DFT results

r2SCAN+SOC run on La8Rh3Co (R-3m) finished: density of states within about 0.4 eV of the Fermi level = 0.936 states/eV per atom
DFT-LDA run on AuIr3Y4 (P4/mmm), Ta atom occupying an Y lattice site (13-fold site), doped with 25% tantalum finished: density of states within about 0.4 eV of the Fermi level = 0.659 states/eV per atom
DFT-LDA run on HgCu2GeSe2Te2 (C2) finished: density of states within about 0.4 eV of the Fermi level = 0.158 states/eV per atom
DFT-LDA run on IrZr3 (Pm-3n) finished: density of states within about 0.4 eV of the Fermi level = 1.233 states/eV per atom
GGA-PBEsol run on TbMg (Pm-3m), Mn atom occupying a Mg lattice site, doped with 25% manganese (remark: doubtful) finished: density of states within about 0.4 eV of the Fermi level = 3.792 states/eV per atom
GGA-PBEsol run on MgTi2O4 (Fd-3m) finished: density of states within about 0.4 eV of the Fermi level = 0.567 states/eV per atom, spin polarisation near the Fermi level = 6.16 %, largest spin moment on one atom = 0.099 μB
HSE06 hybrid DFT run on Pt8Hf (I4/mmm) finished: density of states within about 0.4 eV of the Fermi level = 0.692 states/eV per atom
HISS run on HfZr4MoN6 (P3m1), Ta substituting for Zr (site 1 of 4), 1 in 16 finished: density of states within about 0.4 eV of the Fermi level = 0.224 states/eV per atom